DFT results

We ran r2SCANh on Cr5B3 in I4/mcm and found that its total magnetic moment per atom is 0.36 μB/atom.